Computed values

Formula  Space group  Functional  Remark  Result
tetragonal CuGa₃Cr₈Se₁₆  P-4m2, No. 115  r2SCAN  -  formation energy per atom -0.8 eV atom⁻¹
tetragonal La₂PdAg₂Bi₄  P4/mmm, No. 123  r2SCAN+rVV10  -  V/N 27 A^3/atom
monoclinic Hf₂NiGe  P2₁/m, No. 11  r2SCAN  -  shear elastic modulus 78 GPa; Young modulus 201 GPa
monoclinic Au₂ZrOSe₄  P2₁/m, No. 11  r2SCAN+rVV10  -  formation energy per atom -1.0 eV atom⁻¹
orthorhombic LaRuF₇  Pna2₁, No. 33  r2SCAN+rVV10  the magnetic order is undecided  net magnetization 0.2 μB/atom
(031) orthorhombic TaRe₄C₅ surface  Amm2, No. 38  r2SCAN  -  surface formation energy 3.3 J/m2
monoclinic Fe₃CoSb₄  P2/m, No. 10  r2SCAN  -  compression modulus 82 GPa
(100) monoclinic ThC surface  C2/m, No. 12  r2SCAN  -  surface formation energy 0.2 J/m2
monoclinic Ni₃VO₅  C2/m, No. 12  r2SCAN+U  -  volumetric mass density 5.69 g cm⁻³; signed distance to the hull of all other phases (positive above) 26 meV/atom
rhombohedral Ba₄MnTi₃(BO₃)₈  R-3c, No. 167  r2SCAN+rVV10  -  formation energy per atom -3.0 eV atom⁻¹
triclinic Cu₈Cd₂Fe₄Sc₂Sb₂O₂₁  P1, No. 1  r2SCAN+U  -  shear elastic modulus 40 GPa; Young modulus 109 GPa
tetragonal GaBAs₂  I-42d, No. 122  r2SCAN  -  net magnetization 0.0 μB/atom
(210) orthorhombic LiIn₃ surface  Pnma, No. 62  r2SCAN  -  surface formation energy 0.3 J/m2
monoclinic AgCu₂AsO₄  Cc, No. 9  r2SCAN+rVV10  -  volumetric mass density 6.01 g cm⁻³; signed distance to the hull of all other phases (positive above) 93 meV/atom; cohesion energy 4.05 eV atom⁻¹
triclinic Ga₂MoO₆  P-1, No. 2  r2SCAN+U  -  volumetric mass density 5.63 g cm⁻³
monoclinic CaPtGa₂O₅  C2/m, No. 12  r2SCAN  -  formation energy per atom -1.9 eV atom⁻¹